Computed values

Calculations on the reaction Ir(cod)(Cp)* → Ir(Cp)* + cod* on Ir(211) precovered with 5.5 H per nm² (1.82 nm² cell, cod: 1,5-cyclooctadiene) with harmonic transition-state theory on rev-vdW-DF2 (remark: this method missed its lab check on clean surfaces' barriers; an adsorbate's ring lies on the surface, and has nearly left its metal; the barrier may be far too high, as the path may not begin at the reactant's lowest pose; DFT didn't follow the whole path; may be too fast, as any rise to the separated fragments isn't counted) yield a log10 k_fwd (s⁻¹) at 200 °C of -2.9, a log10 k_fwd (s⁻¹) at 300 °C of 0.5 and a log10 k_fwd (s⁻¹) at 400 °C of 2.8.

With harmonic transition-state theory on rev-vdW-DF2, we obtain for the CH2CH* → CH2C* + H* step on the (001) face of Al/Cu-terminated η2-CuAl, indexed with b < c < a (remark: this method missed its lab check on barriers) a log10 k_fwd (s⁻¹) at 200 °C of -0.7, a log10 k_fwd (s⁻¹) at 300 °C of 1.8, a log10 k_fwd (s⁻¹) at 400 °C of 3.5 and a log10 kb (s⁻¹ per site, unit coverages) at 300 °C of 5.4.

Calculations on the bond-breaking step NH3* → NH2* + H* on iodine-precovered molybdenum (321), 6.3 I nm⁻² (A = 1.11 nm²) with harmonic transition-state theory on rev-vdW-DF2 (remark: this method missed its lab check on clean surfaces' barriers; the barrier may be too high, as the path starts above the reactants' lowest state; the layer rearranges into a higher form than its reference, and a lower one may exist) yield a log10 k_fwd (s⁻¹) at 200 °C of 2.7, a log10 k_fwd (s⁻¹) at 300 °C of 4.3, a log10 k_fwd (s⁻¹) at 400 °C of 5.4 and a log10 kb (s⁻¹ per site, unit coverages) at 300 °C of -1.7.

With harmonic transition-state theory on optB88-vdW//rev-vdW-DF2, we obtain for the CH3CHCHC* → CH3CCHC* + H* step on the (101) face of Al/Cu-terminated θ-CuAl2 (remark: the same calculation in rev-vdW-DF2 missed its lab check on barriers; the surface itself rearranges) a log10 k_fwd (s⁻¹) at 200 °C of 3.5, a log10 k_fwd (s⁻¹) at 300 °C of 5.3, a log10 k_fwd (s⁻¹) at 400 °C of 6.5 and a log10 kb (s⁻¹ per site, unit coverages) at 300 °C of 4.4.

Calculations on the Hf(NH2)F2* fragmentation step giving HfF2* + NH2* on a HfN(100) slab with an Hf/N mixed termination with harmonic transition-state theory on r²SCAN+rVV10//rev-vdW-DF2 (remark: the same calculation in rev-vdW-DF2 missed its lab check on barriers) yield a log10 k_fwd (s⁻¹) at 200 °C of 0.3, a log10 k_fwd (s⁻¹) at 300 °C of 2.4, a log10 k_fwd (s⁻¹) at 400 °C of 3.9 and a log10 kb (s⁻¹ per site, unit coverages) at 300 °C of 8.5.

Calculations on N2H4* → NH2NH* + H* on Cp-precovered Rh(111) (1.9 Cp/nm²) (A = 1.57 nm²) with harmonic transition-state theory on RPBE//rev-vdW-DF2 yield a log10 k_fwd (s⁻¹) at 200 °C of 2.9, a log10 k_fwd (s⁻¹) at 300 °C of 4.5, a log10 k_fwd (s⁻¹) at 400 °C of 5.6 and a log10 kb (s⁻¹ per site, unit coverages) at 300 °C of 4.2.

Calculations on the reaction H2* → 2 H* on Al/Co-terminated CoAl(110) precovered with 7.7 CH3 per nm² (0.91 nm² cell) with harmonic transition-state theory on RPBE//rev-vdW-DF2 (remark: it may split as it lands) yield a log10 k_fwd (s⁻¹) at 200 °C of -4.7, a log10 k_fwd (s⁻¹) at 300 °C of -2.1 and a log10 k_fwd (s⁻¹) at 400 °C of -0.4.

With harmonic transition-state theory on RPBE//rev-vdW-DF2, we obtain for the reaction Ru(CH2CHCHCH2)(PhEt)* → Ru(CH2CHCHCH2)* + PhEt* on Ru(0001) precovered with 7.5 H per nm² (1.59 nm² cell, PhEt: ethylbenzene) (remark: a bond is so stretched that an adsorbate may be little more than its pieces; may be too fast, as any rise to the separated fragments isn't counted) a log10 k_fwd (s⁻¹) at 200 °C of 12.8, a log10 k_fwd (s⁻¹) at 300 °C of 12.8 and a log10 k_fwd (s⁻¹) at 400 °C of 12.8.

Calculations on Al(CH3)F2(ads) → Al(CH3)F(ads) + F(ads) on the Pt(111) surface with harmonic transition-state theory on optB88-vdW//rev-vdW-DF2 (remark: the same calculation in rev-vdW-DF2 missed its lab check on barriers; a bond is so stretched that an adsorbate may be little more than its pieces) yield a log10 k_fwd (s⁻¹) at 200 °C of -3.3, a log10 k_fwd (s⁻¹) at 300 °C of -0.4, a log10 k_fwd (s⁻¹) at 400 °C of 1.6 and a log10 kb (s⁻¹ per site, unit coverages) at 300 °C of 13.1.

With harmonic transition-state theory on optB88-vdW//rev-vdW-DF2, we obtain for the reaction Si3H8* → SiH3SiH2SiH2* + H* on Ni/Si-terminated NiSi(111) precovered with 1.7 CH2CHCH2 per nm² (1.16 nm² cell) (remark: the same calculation in rev-vdW-DF2 missed its lab check on clean surfaces' barriers; the saddle has no imaginary mode on a rigid slab; the saddle is mainly another motion than the bond's breaking) a log10 k_fwd (s⁻¹) at 200 °C of 10.6, a log10 k_fwd (s⁻¹) at 300 °C of 10.9, a log10 k_fwd (s⁻¹) at 400 °C of 11.1 and a log10 kb (s⁻¹ per site, unit coverages) at 300 °C of 1.3.

Calculations on the reaction Si2H6* → 2 SiH3* on Si-terminated tetragonal WSi2(112) precovered with 4.8 CH3 per nm² (A = 1.24 nm²) with harmonic transition-state theory on RPBE//rev-vdW-DF2 (remark: the barrier may be too high, as the path starts above the reactants' lowest state; the layer rearranges into a higher form than its reference, and a lower one may exist; the reactant is unbound in this method, so this means little) yield a log10 k_fwd (s⁻¹) at 200 °C of -16.9, a log10 k_fwd (s⁻¹) at 300 °C of -12.0 and a log10 k_fwd (s⁻¹) at 400 °C of -8.5.

Calculations on the reaction Co(CH3CH(CH3)NC(CH2)NCH(CH3)CH3)* → Co* + CH3CH(CH3)NC(CH2)NCH(CH3)CH3* on Co/Si-terminated CoSi2(110) with harmonic transition-state theory on RPBE//rev-vdW-DF2 (remark: the saddle has no imaginary mode on a rigid slab; the barrier may be too low, as DFT didn't follow the whole path) yield a log10 k_fwd (s⁻¹) at 200 °C of 7.8, a log10 k_fwd (s⁻¹) at 300 °C of 8.7, a log10 k_fwd (s⁻¹) at 400 °C of 9.4 and a log10 kb (s⁻¹ per site, unit coverages) at 300 °C of 5.2.

With harmonic transition-state theory on optB88-vdW//rev-vdW-DF2, we obtain for the reaction WHCp2* → WH(Cp)* + (Cp)* on W(110) (remark: the same calculation in rev-vdW-DF2 missed its lab check on barriers; an adsorbate's ring lies on the surface, and has nearly left its metal) a log10 k_fwd (s⁻¹) at 200 °C of 10.7, a log10 k_fwd (s⁻¹) at 300 °C of 11.0 and a log10 k_fwd (s⁻¹) at 400 °C of 11.3.

With harmonic transition-state theory on optB88-vdW//rev-vdW-DF2, we obtain for the Al(CH3)Cl2* fragmentation step giving AlCl2* + CH3* on a RuAl(110) slab with an Al/Ru mixed termination (remark: the same calculation in rev-vdW-DF2 missed its lab check on barriers) a log10 k_fwd (s⁻¹) at 200 °C of 8.7, a log10 k_fwd (s⁻¹) at 300 °C of 9.4, a log10 k_fwd (s⁻¹) at 400 °C of 9.8, a log10 kb (s⁻¹ per site, unit coverages) at 300 °C of 10.7 and a log10 of the reactive sticking coefficient at 300 °C of 0.0.

Calculations on the reaction SiHCl3* → SiCl3* + H* on Si-terminated Mo3Si(110) precovered with 3.0 CO per nm² (1.35 nm² cell) with harmonic transition-state theory on rev-vdW-DF2 (remark: this method missed its lab check on clean surfaces' barriers; may be too fast, as any rise to the separated fragments isn't counted) yield a log10 k_fwd (s⁻¹) at 200 °C of 11.3, a log10 k_fwd (s⁻¹) at 300 °C of 11.5 and a log10 k_fwd (s⁻¹) at 400 °C of 11.6.

With harmonic transition-state theory on RPBE//rev-vdW-DF2, we obtain for the dissociation of Al(CH3)2Cl* into Al(CH3)Cl* and CH3* on the Al-terminated Al3Ta(110) slab precovered by CH3O at 8.6 per nm² (A = 1.4 nm²) (remark: an adsorbed state may be short-lived; the layer has a lower arrangement that the search missed; the surface itself rearranges; the layer rearranges into a higher form than its reference, and a lower one may exist; may be too fast, as any rise to the separated fragments isn't counted; the reactant is unbound in this method, so this means little) a log10 k_fwd (s⁻¹) at 200 °C of -16.5, a log10 k_fwd (s⁻¹) at 300 °C of -11.9 and a log10 k_fwd (s⁻¹) at 400 °C of -8.6.

With harmonic transition-state theory on RPBE//rev-vdW-DF2, we obtain for Rh(CH2CHCH2)(CO)2* scission to Rh(CH2CCH2)(CO)2* + H* on Si-terminated RhSi (011) (MnP structure type, axis convention b < a < c) precovered by 7.6 Cl nm⁻² (A = 1.58 nm²) (remark: the layer rearranges into a higher form than its reference, and a lower one may exist; the barrier may be too low, as DFT didn't follow the whole path; may be too fast, as any rise to the separated fragments isn't counted; the reactant is unbound in this method, so this means little) a log10 k_fwd (s⁻¹) at 200 °C of 8.4, a log10 k_fwd (s⁻¹) at 300 °C of 9.5 and a log10 k_fwd (s⁻¹) at 400 °C of 10.2.

With harmonic transition-state theory on rev-vdW-DF2, we obtain for the reaction AlCl3* → AlCl2* + Cl* on Al/Ir-terminated IrAl(110) precovered with 7.8 Cl per nm² (1.02 nm² cell) (remark: this method missed its lab check on clean surfaces' barriers; an adsorbed state may be short-lived; it may split as it lands; the layer rearranges into a higher form than its reference, and a lower one may exist; only an estimate, as no saddle converged; may be too fast, as any rise to the separated fragments isn't counted; the reactant is unbound in this method, so this means little) a log10 k_fwd (s⁻¹) at 200 °C of 8.5, a log10 k_fwd (s⁻¹) at 300 °C of 9.2 and a log10 k_fwd (s⁻¹) at 400 °C of 9.7.

Calculations on Al(CH3)ClI* → Al(CH3)I* + Cl* over the clean Al-terminated D023-ZrAl3(110) surface with harmonic transition-state theory on RPBE//rev-vdW-DF2 yield a log10 k_fwd (s⁻¹) at 200 °C of 11.9, a log10 k_fwd (s⁻¹) at 300 °C of 12.1, a log10 k_fwd (s⁻¹) at 400 °C of 12.2, a log10 kb (s⁻¹ per site, unit coverages) at 300 °C of 11.1 and a log10 of the reactive sticking coefficient at 300 °C of 0.0.

With harmonic transition-state theory on r²SCAN+rVV10//rev-vdW-DF2, we obtain for Co(CO)3(NO)* → Co(CO)2(NO)* + CO* over CoSi(100) terminated by Co and Si, CO precoverage 3.4 nm⁻² (A = 1.17 nm²) (remark: the same calculation in rev-vdW-DF2 missed its lab check on clean surfaces' barriers; an adsorbed state may be short-lived; it may split as it lands; no saddle, as the path falls straight to the products; the slab's lower magnetic state isn't used; may be too fast, as any rise to the separated fragments isn't counted; further bonds break past the saddle) a log10 k_fwd (s⁻¹) at 200 °C of 12.7, a log10 k_fwd (s⁻¹) at 300 °C of 12.7 and a log10 k_fwd (s⁻¹) at 400 °C of 12.7.

Calculations on the SiH3CH3* → CH3* + SiH3* step on Si-terminated tetragonal-phase MoSi2(112) at an F pre-coverage of 16.9 nm⁻² (A = 1.24 nm²) with harmonic transition-state theory on r²SCAN+rVV10//rev-vdW-DF2 (remark: the same calculation in rev-vdW-DF2 missed its lab check on clean surfaces' barriers; the surface itself rearranges; the layer has a lower arrangement that the search missed; the layer rearranges into a higher form than its reference, and a lower one may exist; may include a further rebuilding of the surface) yield a log10 k_fwd (s⁻¹) at 200 °C of -27.4, a log10 k_fwd (s⁻¹) at 300 °C of -20.8 and a log10 k_fwd (s⁻¹) at 400 °C of -16.2.

With harmonic transition-state theory on rev-vdW-DF2, we obtain for dissociation of adsorbed AlF3 into AlF2* and F* on Al-terminated NiAl(100) (remark: this method missed its lab check on barriers) a log10 k_fwd (s⁻¹) at 200 °C of 8.2, a log10 k_fwd (s⁻¹) at 300 °C of 9.0, a log10 k_fwd (s⁻¹) at 400 °C of 9.7, a log10 kb (s⁻¹ per site, unit coverages) at 300 °C of 9.3 and a log10 of the reactive sticking coefficient at 300 °C of 0.0.